We ran DFT (PBEsol) on Bi2Sn3As6 [R3m, No. 160] and found that its incompressibility is 57 GPa.
When HfTiSi [I4/mmm, No. 139] is calculated with PET-MAD-S 1.6 (machine-learned potential), the incompressibility is 121 GPa.